1. C [Fd3̄m, No. 227], carbon recoil atom, 4-fold coordinated by C, 184 atoms in the cell, 0 K, knock-on direction ≈3° from [110] and 37° from an outward bond vector, C atom 2.5 Å ahead and 0.1 Å off that line: r2SCAN molecular dynamics maximum displacement of the primary knock-on atom after a recoil of 42.8 eV 3.22 Å, maximum displacement of the primary knock-on atom after a recoil of 51.4 eV 3.50 Å, maximum displacement of the primary knock-on atom after a recoil of 56.3 eV 3.58 Å, maximum displacement of the primary knock-on atom after a recoil of 61.6 eV 4.16 Å
2. Si₃N₄, silicon recoil atom, 182-atom β-Si₃N₄-type supercell at 0 K, struck atom bound to 4 N atoms, momentum transferred in the [-0.23 -0.31 0.54 1] direction, 41° off the direction of a bonded atom, along a line passing 0.8 Å from the N atom 3.8 Å further on: r2SCAN molecular dynamics maximum displacement of the primary knock-on atom after a recoil of 11.9 eV 1.47 Å, maximum displacement of the primary knock-on atom after a recoil of 14.3 eV 1.58 Å, maximum displacement of the primary knock-on atom after a recoil of 17.2 eV 1.71 Å, maximum displacement of the primary knock-on atom after a recoil of 20.6 eV 1.86 Å, maximum displacement of the primary knock-on atom after a recoil of 24.8 eV 2.05 Å, maximum displacement of the primary knock-on atom after a recoil of 29.7 eV 2.31 Å
3. HfO₂, hafnium recoil atom, monoclinic baddeleyite structure, axes a < b < c, β = 99°, bonded to 7 O, 192-atom cell at 0 K, kicked along [1 0.27 -0.19], 39° from pointing at a bonded neighbour, on a line that passes 0.9 Å from the O atom 4.3 Å ahead: r2SCAN molecular dynamics (remark: may be off, as a trajectory didn't conserve energy well) maximum displacement of the primary knock-on atom after a recoil of 10.9 eV 1.49 Å, maximum displacement of the primary knock-on atom after a recoil of 11.9 eV 1.72 Å
4. AlN [P6₃mc, No. 186], aluminum recoil atom, wurtzite structure, bonded to 4 N, 192-atom cell at 0 K, kicked along [-0.7 1 -0.3 0.12], 50° from pointing at a bonded neighbour, on a line that passes 0.8 Å from the Al atom 3.0 Å ahead: r2SCAN molecular dynamics maximum displacement of the primary knock-on atom after a recoil of 11.9 eV 1.87 Å, maximum displacement of the primary knock-on atom after a recoil of 14.3 eV 2.05 Å, maximum displacement of the primary knock-on atom after a recoil of 17.2 eV 2.22 Å, maximum displacement of the primary knock-on atom after a recoil of 20.6 eV 2.39 Å, maximum displacement of the primary knock-on atom after a recoil of 24.8 eV 2.60 Å, maximum displacement of the primary knock-on atom after a recoil of 29.7 eV 2.83 Å
5. MgO [Fm3̄m, No. 225], oxygen recoil atom, PKA coordinated by 6 Mg, 184-atom supercell, 0 K, recoil direction [0.59 -0.85 -1], 46° from the direction to a bonded neighbor, impact parameter 0.8 Å with the Mg atom 3.5 Å ahead: r2SCAN molecular dynamics maximum displacement of the primary knock-on atom after a recoil of 32.6 eV 2.86 Å, maximum displacement of the primary knock-on atom after a recoil of 35.7 eV 3.11 Å
6. SiC [P6₃mc, No. 186], silicon recoil atom, 4H, one of the symmetry-inequivalent sites, CN = 4 (C), 192-atom box, 0 K, PKA directed away from a NN ~3° off the bond line, 69° to the closest NN direction, 69° to c, impact parameter b = 1.6 Å for C at 3.2 Å downrange: r2SCAN molecular dynamics maximum displacement of the primary knock-on atom after a recoil of 11.9 eV 1.69 Å, maximum displacement of the primary knock-on atom after a recoil of 14.3 eV 1.90 Å, maximum displacement of the primary knock-on atom after a recoil of 17.2 eV 2.15 Å, maximum displacement of the primary knock-on atom after a recoil of 20.6 eV 2.47 Å, maximum displacement of the primary knock-on atom after a recoil of 22.6 eV 2.70 Å, maximum displacement of the primary knock-on atom after a recoil of 24.8 eV 3.93 Å
7. Si [Fd3̄m, No. 227], silicon recoil atom, PKA coordinated by 4 Si, 144-atom supercell, 0 K, recoil direction [-1 -0.32 -0.49], 54° from the direction to a bonded neighbor, impact parameter 0.6 Å with the Si atom 4.5 Å ahead: r2SCAN molecular dynamics maximum displacement of the primary knock-on atom after a recoil of 17.2 eV 4.97 Å
8. SiO₂, oxygen recoil atom, α-quartz type, PKA coordinated by 2 Si, 180-atom supercell, 0 K, recoil direction [-0.37 -0.63 1 -0.83], 23° from the direction to a bonded neighbor, impact parameter 0.6 Å with the Si atom 1.5 Å ahead: r2SCAN molecular dynamics maximum displacement of the primary knock-on atom after a recoil of 32.6 eV 2.13 Å, maximum displacement of the primary knock-on atom after a recoil of 35.7 eV 2.27 Å, maximum displacement of the primary knock-on atom after a recoil of 39.1 eV 2.47 Å, maximum displacement of the primary knock-on atom after a recoil of 42.8 eV 4.04 Å
9. Si₂N₂O, nitrogen recoil atom, sinoite phase, lattice parameters c < b < a, knock-on atom bound to 3 Si, supercell of 200 atoms at 0 K, launched in the [0.34 0.45 -1] direction, 51° from head-on toward a bonded neighbour, Si atom 1.1 Å ahead and 1.3 Å off the launch line: r2SCAN molecular dynamics maximum displacement of the primary knock-on atom after a recoil of 11.9 eV 1.54 Å, maximum displacement of the primary knock-on atom after a recoil of 14.3 eV 1.82 Å, maximum displacement of the primary knock-on atom after a recoil of 15.7 eV 2.06 Å, maximum displacement of the primary knock-on atom after a recoil of 17.2 eV 3.94 Å
10. SiGe [F4̄3m, No. 216], germanium recoil atom, primary knock-on atom with 4 bonds to Si, initial velocity along [0.75 0.4 1], 54° from head-on with a bonded neighbor, aimed 1.3 Å wide of the Ge atom 3.7 Å ahead, 144-atom system at 0 K: r2SCAN molecular dynamics maximum displacement of the primary knock-on atom after a recoil of 20.6 eV 5.67 Å, maximum displacement of the primary knock-on atom after a recoil of 22.6 eV 5.84 Å, maximum displacement of the primary knock-on atom after a recoil of 24.8 eV 7.63 Å
11. GaAs [F4̄3m, No. 216], arsenic recoil atom, primary knock-on atom with 4 bonds to Ga, initial velocity along [-0.08 -1 -0.75], 33° from head-on with a bonded neighbor, aimed 0.6 Å wide of the As atom 4.0 Å ahead, 144-atom system at 0 K: r2SCAN molecular dynamics maximum displacement of the primary knock-on atom after a recoil of 6.91 eV 1.56 Å, maximum displacement of the primary knock-on atom after a recoil of 9.95 eV 2.11 Å, maximum displacement of the primary knock-on atom after a recoil of 11.9 eV 2.46 Å, maximum displacement of the primary knock-on atom after a recoil of 14.3 eV 2.91 Å, maximum displacement of the primary knock-on atom after a recoil of 17.2 eV 3.53 Å, maximum displacement of the primary knock-on atom after a recoil of 20.6 eV 4.84 Å
12. Ge [Fd3̄m, No. 227], germanium recoil atom, 4-fold coordinated by Ge, 144 atoms in the cell, 0 K, knock-on direction ≈3° from [1̄1̄1̄] and 69° from an outward bond vector, Ge atom 4.2 Å ahead and 2.1 Å off that line: r2SCAN molecular dynamics maximum displacement of the primary knock-on atom after a recoil of 6.91 eV 2.66 Å, maximum displacement of the primary knock-on atom after a recoil of 8.29 eV 3.15 Å, maximum displacement of the primary knock-on atom after a recoil of 9.09 eV 3.46 Å, maximum displacement of the primary knock-on atom after a recoil of 9.95 eV 5.38 Å